amorphous In-Ga oxide (In:Ga = 1:5), O atom (bonded to 2 In and 1 Ga; to 2 In and 2 Ga without the defect; 2.08 Å from the defect) at interstitial H (charge +1; as a hydroxyl; nearest metals Ga at 2.4 Å, Ga at 2.5 Å, Ga at 2.9 Å, In at 3.0 Å and Ga at 3.1 Å); LAK on r2SCAN geometries (remark: such values missed their lab check; a learned potential made the glass; includes a lasting rearrangement of the glass); C_Q (e²qQ/h) of ¹⁷O: -3.35 MHz